* monoclinic Cs2GaAlS4 (C2): DFT (PBE) magnetic moment per atom 0.00 Bohr magnetons per atom